{"compound": "MnCr2", "space_group": "P-3m1, trigonal", "system": "(10-10) facet, film thickness 10.2 Å", "method": "r2SCAN+rVV10", "surface formation energy [J/m^2]": 3.8}
{"compound": "LiNbO3-type TiMgO3", "space_group": "R3c, rhombohedral", "system": "Mg-site Er, 1 out of 8", "experiment": "undoped TiMgO3 (geikielite, R-3): band gap = 3.7 eV", "method": "r²SCAN", "remark": "doubtful", "computed maximum gap around the Fermi energy [eV]": 1.433}
{"compound": "SnCuAg2Se4", "space_group": "I-4, tetragonal", "system": "Cu-site Fe, 1 out of 4", "method": "LDA", "DOS within ~0.4 eV of EF [states/eV per atom]": 0.480, "near-EF spin polarization [%]": 1.42, "total spin moment per cell [Bohr magnetons]": 3.919, "largest atomic spin magnetic moment [Bohr magnetons]": 3.320}
{"compound": "L12 Pd3Fe", "space_group": "Pm-3m, cubic", "experiment": "ordered moment = 3.1 μB (ordered, for Fe)", "method": "optB86b-vdW", "DOS within ~0.4 eV of EF [states/eV per atom]": 1.082, "near-EF spin polarization [%]": -53.90, "largest atomic spin magnetic moment [Bohr magnetons]": 3.181}
{"compound": "Sc2PdCu2", "space_group": "I4/mmm", "method": "HSE06", "computed E_gap [eV]": 0.0}
{"compound": "Cd5SSe4", "space_group": "I-4", "method": "r²SCAN", "mean atomic volume [Å³ per atom]": 28}
{"compound": "SnHfS4", "space_group": "C2/m, monoclinic", "system": "Sn-site Bi, 1 out of 6", "method": "r2SCAN+D3(BJ)", "a [angstrom]": 11.91, "lattice parameter b [angstrom]": 3.663, "unit-cell edge length c [angstrom]": 6.449, "average nearest-neighbor distance at the 6-coordinate dopant site [angstrom]": 2.734, "change in average atomic volume [%]": 0.263}
{"compound": "Sc10C2NCl15", "space_group": "P1, triclinic", "method": "r²SCAN", "a [angstrom]": 7.054, "lattice parameter b [angstrom]": 9.169, "unit-cell edge length c [angstrom]": 9.500}
{"compound": "Al5As3Sb2", "space_group": "Imm2, orthorhombic", "system": "(100) facet, film thickness 8.3 Å", "method": "HISS", "computed minimum direct band gap [eV]": 1.911}
{"compound": "L12 Rh3V", "system": "vanadium-site In, 1 out of 8", "method": "r²SCAN", "a [angstrom]": 3.798, "average nearest-neighbor distance at the 12-coordinate dopant site [angstrom]": 2.761, "change in average atomic volume [%]": 1.486}
{"compound": "Ga8N2As3PSb2", "space_group": "C2, monoclinic", "method": "PBEsol", "conduction-band effective mass [m_0]": 0.04}
{"compound": "Mg9In2Al", "space_group": "P4/mmm", "method": "LDA", "DOS within ~0.4 eV of EF [states/eV per atom]": 0.373}